{"formula": "Cs2NaSb", "sg": "R3m, no. 160", "xc": "r²SCAN+rVV10", "density [g/cm³]": 3.92, "cohesive energy [eV/atom]": 1.93}
{"formula": "CsCo2As2", "sg": "I4/mmm, no. 139", "xc": "DFT (r2SCAN)", "volume [Å³ per atom]": 21.5}
{"formula": "Bi2MnTiO6", "sg": "P1, no. 1", "xc": "r²SCAN+U", "net moment [μB per atom]": 0.00}
{"formula": "TaNi2Te2", "sg": "P-3m1", "xc": "r²SCAN, with independent particles", "film's extinction coefficient k at 365 nm": 1.98, "film's refractive index n at 365 nm": 2.94}
{"formula": "ClF", "sg": "I4mm, no. 107", "xc": "r²SCAN+rVV10", "energy of formation [eV per atom]": -0.39}
{"formula": "TiTa4N6", "sg": "P6322, no. 182", "xc": "DFT (PBEsol)", "net moment [μB per atom]": 0.00}
{"formula": "Zn2GeS4", "sg": "I-42m, no. 121", "xc": "an optimally tuned hybrid (PBE-based)", "tuned share of exact exchange at short range [%]": 29.3, "spread of the Wannier function that it's tuned on [Å²]": 2.03}
{"formula": "LaMgTaO5", "sg": "P4/nmm, no. 129", "xc": "r²SCAN, of the electrons alone, at long wavelengths", "birefringence": 0.034, "refractive index": 1.827}